compound, symmetry, functional, remark, net magnetic moment [μB per atom]
CePdPtGe2, P4/nmm, r²SCAN, -, 0.00
Na₄CuO₃, Cc, r2SCAN+U, the magnetic order is undecided, 0.12